Simulation summary

[HSE06 ΔSCF on HSE06+D3(BJ) geometries] amorphous HfO2 on monolayer WS2, Hf atom (bonded to 6 O at 1.93 to 2.41 Å; 2.5 Å from the defect's centre; 6.1 Å into the amorphous HfO2 from the interface) at an O vacancy (charge +2; 4.2 Å into the amorphous HfO2 from the interface) in a stack (remark: atoms' shifts narrowly missed their lab check; one small model of the interface; the frozen core made Hf's shifts 21% too large in test molecules): Hf 4f binding energy shift relative to the average inside the defect-free amorphous HfO₂ = 0.49 eV
[HSE06 ΔSCF] a-HfO₂ on a-InGaZn₄O₇, Hf atom (bonded to 5 O at 1.98 to 2.11 Å; 3.2 Å from the defect's centre; 1.0 Å into the amorphous HfO2 from the interface) at an O vacancy with added 2 H (charge +2; 1.4 Å into the amorphous InGaZn4O7 from the interface) in a stack (remark: atoms' shifts narrowly missed their lab check; one small model of the interface; includes a wider rearrangement of the stack; atoms move off their sites; the frozen core made Hf's shifts 21% too large in test molecules): Hf 4f binding energy shift relative to the average inside the defect-free amorphous HfO₂ = 0.10 eV
[r2SCAN ΔSCF] monoclinic HfO2(010) between W(110) electrodes, Hf atom (bonded to 5 O at 2.08 to 2.18 Å and 1 W at 3.15 Å; 4.3 Å from the defect's centre; 3.0 Å into the monoclinic HfO2(010) from the electrode's outer plane) at N on O's site (1.5 Å outside the electrode's outer plane) in a stack (remark: atoms' shifts narrowly missed their lab check; one small model of the interface; atoms move off their sites; without the defect, a final state screened by an electron from the metal, up to 1 eV under the poorly screened one; a final state screened by an electron from the metal, up to 1 eV under the poorly screened one; the frozen core made Hf's shifts 21% too large in test molecules): E_B(Hf 4f, with defect) − E_B(Hf 4f, same atom without defect) = -0.16 eV
[PBEsol ΔSCF on r2SCAN geometries] Mo(110)/m-HfO₂(010)/Mo(110) stack with 5.6 extra O atoms per nm², Hf atom (bonded to 6 O at 2.02 to 2.21 Å and 1 H at 2.15 Å; bonded to the added H; 3.2 Å into the monoclinic HfO2(010) from the electrode's outer plane) at H on O's site (1.8 Å into the monoclinic HfO2(010) from the electrode's outer plane) in a stack (remark: atoms' shifts narrowly missed their lab check; one small model of the interface; a final state screened by an electron from the metal, up to 1 eV under the poorly screened one; the frozen core made Hf's shifts 21% too large in test molecules): E_B(Hf 4f, with defect) − E_B(Hf 4f, same atom without defect) = 0.09 eV, initial-state contribution to the Hf 4f core-level shift relative to the same atom without the defect = 0.34 eV, contribution of final-state screening to the hafnium 4f XPS shift compared with the same atom without the defect = -0.25 eV
[r2SCAN ΔSCF on HSE06 geometries] HfO₂ with an interfacial layer of SiO₂ on Si₀.₇₅Ge₀.₂₅(001) strained to match silicon, Hf atom (bonded to 6 O at 1.92 to 2.32 Å; 0.2 Å into the amorphous SiO2 from the SiO2/HfO2 interface nearest the channel's upper face) in a stack (remark: atoms' shifts narrowly missed their lab check; one small model of the interface; the alloy is an ordered stand-in; a final state kept from drawing electrons into an empty level; the frozen core made Hf's shifts 21% too large in test molecules; includes this model's interface dipole): Hf 4f binding energy shift relative to the average inside the amorphous HfO₂ = 0.06 eV
[PBEsol ΔSCF on HSE06 geometries] HfO₂/SiO₂/Si(001) structure with nitridation of the SiO₂ layer, Hf atom (bonded to 5 O at 1.97 to 2.29 Å and 1 N at 2.25 Å; 2.1 Å into the amorphous HfO2 from the SiO2/HfO2 interface nearest the channel's upper face) in a stack (remark: atoms' shifts narrowly missed their lab check; one small model of the interface; a final state kept from drawing electrons into an empty level; the frozen core made Hf's shifts 21% too large in test molecules): Hf 4f binding energy shift relative to the average inside the amorphous HfO₂ = -0.47 eV, initial-state shift ΔE_B of the Hf 4f level relative to its mean in the interior of the amorphous HfO₂ = -0.48 eV, final-state screening component of the Hf 4f XPS shift from the mean line in the bulk-like region of the amorphous HfO₂ = 0.01 eV
[HSE06 ΔSCF] a-HfO₂ on a-SiO₂, Hf atom (bonded to 6 O at 1.95 to 2.42 Å; bonded to the added O; 1.0 Å into the amorphous HfO2 from the interface) at interstitial O (charge +1; spin moment 1 μB; 0.6 Å into the amorphous HfO2 from the interface) in a stack (remark: atoms' shifts narrowly missed their lab check; one small model of the interface; the mean of any spin-split line; a lower structure may be missing; the frozen core made Hf's shifts 21% too large in test molecules): Hf 4f binding energy shift relative to the average inside the defect-free amorphous HfO₂ = 0.72 eV
[HSE06 ΔSCF on r2SCAN geometries] monoclinic HfO2 (space group P21/c), Nb on Hf's site next to interstitial H, charge 0, atom: Hf with 7 O at 2.03 to 2.26 Å, 3.5 Å from the defect (remark: such values missed their lab check, which had only other elements; the frozen core may make Hf's shifts 10 to 20% too large): Hf 4f XPS chemical shift relative to the defect-free host = -0.16 eV
[LAK ΔSCF on r2SCAN geometries] metal-insulator-metal stack of monoclinic (010) HfO₂ with (001) TiN electrodes and an additional oxygen dose of 7.5 × 10¹⁴ atoms/cm², Hf atom (bonded to 6 O at 2.06 to 2.19 Å; 2.5 Å from the defect's centre; 3.0 Å into the monoclinic HfO2(010) from the electrode's outer plane) at C on O's site (1.0 Å outside the electrode's outer plane) in a stack (remark: atoms' shifts narrowly missed their lab check; one small model of the interface; includes a wider rearrangement of the stack; atoms move off their sites; the frozen core made Hf's shifts 21% too large in test molecules): E_B(Hf 4f, with defect) − E_B(Hf 4f, same atom without defect) = 0.04 eV
[r2SCAN ΔSCF] monoclinic HfO₂(010) between platinum(111) electrodes, Hf atom (bonded to 5 O at 1.98 to 2.24 Å and 2 Pt at 3.03 to 3.06 Å; 3.6 Å from the defect's centre; 3.0 Å into the monoclinic HfO2(010) from the electrode's outer plane) at C on O's site (1.3 Å outside the electrode's outer plane) in a stack (remark: atoms' shifts narrowly missed their lab check; one small model of the interface; atoms move off their sites; the frozen core made Hf's shifts 21% too large in test molecules): E_B(Hf 4f, with defect) − E_B(Hf 4f, same atom without defect) = 0.15 eV
[PBEsol ΔSCF on HSE06+D3(BJ) geometries] HfO₂ (amorphous) on WSe₂ (monolayer), Hf atom (bonded to 5 O at 2.00 to 2.08 Å and 1 H at 2.20 Å; bonded to the added H; 3.4 Å into the amorphous HfO2 from the interface) at an O vacancy with added H (charge +1; 1.9 Å into the amorphous HfO2 from the interface) in a stack (remark: atoms' shifts narrowly missed their lab check; one small model of the interface; the frozen core made Hf's shifts 21% too large in test molecules): Hf 4f binding energy shift relative to the average inside the defect-free amorphous HfO₂ = 0.10 eV, Hf 4f binding energy shift due to initial-state effects, relative to the line averaged over the interior of the amorphous HfO₂ before the defect is introduced = 0.13 eV, Hf 4f final-state shift, referenced to the mean peak position in the interior of the pristine amorphous HfO₂ = -0.03 eV
[r2SCAN ΔSCF] monoclinic-phase HfO₂(001) capacitor with TaN(001) electrodes, Hf atom (bonded to 4 O at 2.01 to 2.10 Å, 1 H at 2.29 Å and 1 N at 2.43 Å; bonded to the added H; 2.5 Å into the monoclinic HfO2(001) from the electrode's outer plane) at interstitial H (1.8 Å into the monoclinic HfO2(001) from the electrode's outer plane) in a stack (remark: atoms' shifts narrowly missed their lab check; one small model of the interface; the stack has a lower, rebuilt form; without the defect, a final state screened by an electron from the metal, up to 1 eV under the poorly screened one; a final state screened by an electron from the metal, up to 1 eV under the poorly screened one; the frozen core made Hf's shifts 21% too large in test molecules): E_B(Hf 4f, with defect) − E_B(Hf 4f, same atom without defect) = 0.50 eV
[r2SCAN ΔSCF on HSE06 geometries] a-HfO₂ on a-InGaZnO₄, Hf atom (bonded to 6 O at 2.00 to 2.20 Å; 2.5 Å from the defect's centre; 4.9 Å into the amorphous HfO2 from the interface) at an O vacancy (charge +2; 3.3 Å into the amorphous HfO2 from the interface) in a stack (remark: atoms' shifts narrowly missed their lab check; one small model of the interface; the frozen core made Hf's shifts 21% too large in test molecules): E_B(Hf 4f, with defect) − E_B(Hf 4f, same atom without defect) = 0.32 eV
[HSE06 ΔSCF on r2SCAN geometries] baddeleyite (ZrO₂), defect pair of Hf incorporated on the Zr sublattice and La incorporated on the Zr sublattice, charge -1, atom: Hf with 7 O at 2.06 to 2.21 Å, part of the defect (remark: such values missed their lab check, which had only other elements; the frozen core may make Hf's shifts 10 to 20% too large): ΔE_B(Hf 4f) relative to Hf_Zr (q = 0) = -0.18 eV
[r2SCAN ΔSCF on HSE06 geometries] orthorhombic Hf₀.₅Zr₀.₅O₂(100)/amorphous SiO₂ stack, Hf atom (bonded to 5 O at 1.98 to 2.34 Å and 1 H at 1.99 Å; bonded to the added H; 1.3 Å into the orthorhombic Hf0.5Zr0.5O2 from the interface) at an O vacancy with added 2 H (charge -2; 0.1 Å into the amorphous SiO2 from the interface) in a stack (remark: atoms' shifts narrowly missed their lab check; one small model of the interface; the alloy is an ordered stand-in; the frozen core made Hf's shifts 21% too large in test molecules): Hf 4f XPS shift relative to the mean line of pristine orthorhombic Hf₀.₅Zr₀.₅O₂ = -1.29 eV
[HSE06 ΔSCF on r2SCAN geometries] bixbyite In2O3 (space group Ia-3), Ga on In's site next to Hf on In's site, charge +1, on the In site with 6 O at 2.18 Å and the In site with 6 O at 2.13 to 2.23 Å, atom: Hf with 6 O at 2.06 to 2.18 Å, part of the defect (remark: such values missed their lab check, which had only other elements; the frozen core may make Hf's shifts 10 to 20% too large): ΔE_B(Hf 4f) relative to Hf_In (q = +1) = -0.03 eV